DFT results

the gas-phase addition RuOF4 + HI → Ru(OH)F4I / ωB97X-D3(BJ) (remark: spin-contaminated) / H···I distance for the cleaved bond in the product: 5.06 Å / Mayer bond order (MBO) of the cleaved H–I bond in the product: 0.00 / Ru–I internuclear separation for the product's new bond: 2.83 Å / Mayer bond order of the new Ru-I bond in the product: 0.52 / H–O internuclear separation for the product's new bond: 0.97 Å / Mayer bond order of the new H-O bond in the product: 0.92
the gas-phase protolysis RhF5I + HI → RhF4I2 + HF / ωB97X-D3(BJ) / H–I bond length (reacting bond, second reactant): 1.61 Å / Mayer bond order of the second reactant's reacting hydrogen–iodine bond: 0.99